r²SCAN+U gives CoRbAsO4 (#148) an effective mass of electrons in the (001) plane of 0.42 m0 and an electron effective mass along the c axis of 0.54 m0.